Computed values

RPBE//r²SCAN+rVV10 gives the etch step Cl2(g) → 2 Cl (each on 3 Ru) (Cl2 breaking its Cl-Cl bond) on pristine Ru(0001) surface (1.01 nm² surface cell) (remark: not checked against measurements) a reaction energy (from the separated reactants to the product) of -4.09 eV. optB88-vdW//rev-vdW-DF2 gives the reaction PhEt* → cyclo[C(CHCH3)CHCHCHCHCH]* + H* on Mo(110) (PhEt: ethylbenzene) (remark: not checked against measurements) a reaction energy (each species adsorbed separately) of -0.59 eV. r²SCAN+rVV10//rev-vdW-DF2 predicts that cyclo[CH2CH2CH2CH2CH2]* → cyclo[CH2CH2CH2CH2CH]* + H* on Ni-terminated δ-Ni2Si(100) (axes b < a < c) (remark: not checked against measurements) has a reaction energy (each species adsorbed separately) of 0.13 eV. rev-vdW-DF2 predicts that RhCl(CO)* → RhCl* + CO* on Rh(111) precovered with 6.0 N atoms/nm² (surface cell area 1.01 nm²) (remark: this method puts whole depositions too far uphill; the layer has a lower arrangement that the search missed) has a reaction energy (each species adsorbed separately) of -0.06 eV. optB88-vdW//rev-vdW-DF2 predicts that CH2NH2* → CH2NH* + H* on Si-terminated HfSi(210) (b < c < a) (remark: not checked against measurements) has a reaction energy (each species adsorbed separately) of -0.21 eV. HSE06-D3(BJ)//r²SCAN+rVV10 predicts that the reaction C2H5O* + H* → EtOH at a full inhibitor layer of ethanol (bound by EtOH + OH* → C2H5O* + H2O; 3.4 per nm²) on amorphous SiO2 with 4.1 OH/nm² (1.45 nm² supercell) (remark: r2SCAN+rVV10 missed its lab check on layers' densities and losses; one patch of a glass that a learned potential made; the slab has a lower form) has a reaction energy (to the separated products) of 2.13 eV. rev-vdW-DF2//r²SCAN+rVV10 gives the reaction F* + H* → HF(g) (recombinative desorption) at the two atoms of one dimer (Ge-F and Ge-H) on Si(001)-(2×1) with all other surface sites capped by H (2.36 nm² surface cell) (remark: not checked against measurements) a reaction energy (to the separated products) of 1.54 eV, a reaction energy (to the adsorbed products, before desorption) of 1.28 eV and a desorption energy of the gaseous product of 0.25 eV. optB88-vdW//r²SCAN+rVV10 gives the reaction benzaldehyde → C7H6O* (in which the surface's Si-N bond parts) on amorphous Si3N4, surface groups: 4.3 NH2/nm² + 4.3 NH/nm² (1.16 nm² supercell) (remark: not checked against measurements; its edge-sharing tetrahedra may be unusually reactive; one patch of a glass that a learned potential made; the slab has a lower form) a reaction energy (from the separated reactants to the adsorbed products, with the surface annealed) of -1.35 eV. rev-vdW-DF2//r²SCAN+rVV10 gives the reaction Ru(PhEt)(Et-chd·H)* + H2 → RuH(PhEt)(Et-chd·H)* + H* (with that H on an atom that held the fragment) on O-Ru(PhEt)(Et-chd·H)* on a-TiO2 (4.1 OH per nm²), formed by reaction of Ru(PhEt)(Et-chd) with O-H* (1.46 nm² supercell) (remark: not checked against measurements; a product has no bond to the surface, and might desorb; one patch of a glass that a learned potential made; other bonds change too; the precursor's own reaction is doubtful) a reaction energy (from the separated reactants to the adsorbed products) of -0.16 eV. optB88-vdW//rev-vdW-DF2 predicts that the reaction MoCp2* + H* → Mo(Cp)* + CpH* on Mo/Si-terminated tetragonal MoSi2(110) (remark: this method puts whole depositions too far uphill) has a reaction energy (each species adsorbed separately) of -0.35 eV. optB88-vdW//rev-vdW-DF2 gives the reaction Mo((CH3)3CN)2N* → Mo((CH3)3CN)2* + N* on Mo/N-terminated β-Mo2N(001) (remark: this method puts whole depositions too far uphill; the program warned about an electronic state) a reaction energy (each species adsorbed separately) of -0.64 eV. r²SCAN+rVV10//rev-vdW-DF2 predicts that splitting of chemisorbed (CH3)3CN into adsorbed CH3C(CH2)(CH3)N and a hydrogen adatom on Si-terminated TaSi2(10-12) (remark: not checked against measurements) has a reaction energy (each species adsorbed separately) of -0.49 eV. rev-vdW-DF2 predicts that the Langmuir–Hinshelwood step HF* + O* → OH* + F* on Si-terminated tetragonal WSi2(112) (remark: not checked against measurements; the surface itself rearranges) has a reaction energy (each species adsorbed separately) of -1.95 eV. RPBE//r²SCAN+rVV10 gives the reaction pyrrole → NC4H4* + H* (by N-H scission, with the H going to the surface's N) on pristine TiN(100) (1.16 nm² supercell) (remark: not checked against measurements) a reaction energy (from the separated reactants to the adsorbed products) of 0.76 eV. rev-vdW-DF2//r²SCAN+rVV10 predicts that the reaction O-H* + butanal → O-(butanal·H)* on amorphous WO3 with 4.1 OH/nm² (model of the native oxide on W) (1.46 nm² supercell) (remark: not checked against measurements; one patch of a glass that a learned potential made) has a reaction energy (from the separated reactants to the adsorbed products) of -0.69 eV. r²SCAN+rVV10 predicts that the reaction Si-O + H2O → Si-OH + H-O of one molecule with one Si-O bond in amorphous CaMgSi2O6 (mean over 3 typical bonds) (remark: this method missed its lab check on reaction energies; a learned potential made the glass; the search is unsure in glasses with a metal; at some sites the attacked bond doesn't fully break; at some sites it includes a lasting rearrangement of the glass) has a reaction energy (from the free gas and the empty glass, negative if favourable) of 0.15 eV. optB88-vdW//rev-vdW-DF2 gives the reaction Al(C2H5)3Cl* → Al(C2H5)2Cl* + C2H5* on Al-terminated θ-CuAl2(001) (remark: this method puts whole depositions too far uphill) a reaction energy (each species adsorbed separately) of -0.51 eV. HSE06-D3(BJ)//r²SCAN+rVV10 gives the etch step (*Si)GeCl3 + *Si-Cl → *Si-*Si + GeCl4(g), where the two that stay were already bonded before the step (GeCl4 leaving, with a neighbour's Cl; once the site has reacted with 2 Cl2; Ge in place of the reacting Si atom) on Si(100)-(2×1) slab fully Cl-capped at the dimers, one Cl per dimer atom (1.18 nm² surface cell) (remark: r2SCAN+rVV10 missed its lab check on desorption; includes the strain of a crowded layer) a reaction energy (to the separated products) of 0.20 eV. rev-vdW-DF2 predicts that the reaction Zn(C2H5)F* → Zn(C2H5)* + F* on W(110) (remark: this method puts whole depositions too far uphill; an adsorbate has partly split) has a reaction energy (each species adsorbed separately) of -0.17 eV. ωB97M-V//r²SCAN+rVV10 predicts that the reaction Ru(tmm)(CO)3 → Ru(tmm)(CO)2* + CO (Ru(tmm)(CO)3 = tricarbonyl(trimethylenemethane)ruthenium) at a full inhibitor layer of acetylacetone (enol) (bound by Hacac + OH* → C5H7O2* + H2O; 3.1 per nm²), less one molecule per cell, on amorphous Ta2O5 with 4.7 OH/nm² (1.27 nm² supercell) (remark: not checked against measurements; one patch of a glass that a learned potential made; the slab has a lower form) has a reaction energy (from the separated reactants to the adsorbed products) of 0.19 eV and a reaction energy (from the separated reactants to the separated products) of 0.35 eV. RPBE//rev-vdW-DF2 gives cyclo[CH(SiI3)CHCHCHCH]* → cyclo[CH(SiI2)CHCHCHCH]* + I* on Si-terminated RhSi(011) (MnP type, b < a < c) (remark: not checked against measurements) a reaction energy (each species adsorbed separately) of -1.48 eV. optB88-vdW//rev-vdW-DF2 gives CH2OH(ads) → CH2(ads) + OH(ads) on RuAl(100) with Al termination (remark: not checked against measurements) a reaction energy (each species adsorbed separately) of -0.92 eV. optB88-vdW//rev-vdW-DF2 predicts that the surface reaction CH3CH2CH3* → CH3CHCH3* + H* on the Al-terminated γ-TiAl(110) surface (remark: not checked against measurements) has a reaction energy (each species adsorbed separately) of 0.19 eV. r²SCAN+rVV10//rev-vdW-DF2 predicts that the reaction Ta(N(CH3)2)2N* + H* → Ta(N(CH3)2)N* + HN(CH3)2* on N-terminated ε-TaN(10-11) (remark: this method puts whole depositions too far uphill) has a reaction energy (each species adsorbed separately) of 1.36 eV.